According to ωB97M-V/SMD//B3LYP-D4, the aqueous oxidation of the In-As bond of In(OH)2(H2O)-AsH2 (a cluster model of InAs) by H2O2 (3 further explicit waters, etchant at 1 mol/L, multistep oxidation) (remark: this method missed its lab check; includes the metal's uptake of water; the metal may hold too few waters) has an electronic energy of the intermediate relative to the separated reactants (with the bond whole and no new group other than water on the metal after the oxidant has split) of -328.7 kJ/mol and an electronic energy of the indium–arsenic bond cleavage transition state (TS2) referenced to the infinitely separated reactants of -329.6 kJ mol⁻¹. At the ωB97M-V/SMD//B3LYP-D4 level, the In(OH)2(H2O)-OZn(OH)(H2O)2 cluster (model of an In-, Ga-, Zn- or Sn-based oxide such as IGZO or ITO) undergoing In-O bond cleavage by HCl in aqueous solution (explicit solvation by 3 extra waters, 1 molar etchant in preassociated form, bond from metal to entering group formed first) (remark: this method missed its lab check; includes the metal's uptake of water; the metal may hold too few waters; forms with a further bridge, which can be much lower, were left out) shows a relative electronic energy of the intermediate with the bond uncleaved and a new ligand other than water at the metal center (separated reactants = 0) of -149.4 kJ mol⁻¹ and an electronic energy of the indium–oxygen bond cleavage transition state (TS2) referenced to the infinitely separated reactants of -116.6 kJ mol⁻¹.